Computed values

When Ce$_4$NpO$_{10}$ [I4/mmm] is calculated with DFT (r2SCAN), the magnetization is 0.17 T.

When K2ScTiAs2O [Immm] is calculated with DFT (r2SCAN), the ΔE$_f$ is -1.54 eV atom⁻¹.

When TaNiP [Pnma] is calculated with DFT (r2SCAN), the reflectance (λ = 450 nm) is 45 %, the reflectance (λ = 550 nm) is 48 %, the reflectance (λ = 633 nm) is 49 % and the reflectance (λ = 650 nm) is 50 %.

When Ba$_3$Mg$_2$As$_4$ [C2/m] is calculated with r²SCAN+rVV10, the average volume per atom is 29.3 Å3/atom.